First-principles data

Calculations on AuBF5 [P4/n] with r²SCAN+D3(BJ)-ATM+SOC (remark: doubtful: it includes the strain energy of another functional's geometry) yield a ΔEf of -2.12 eV/atom. Calculations on HfFe5 [F-43m] with PET-OMat-S (machine-learned potential) yield a V/N of 12.9 Å3/atom.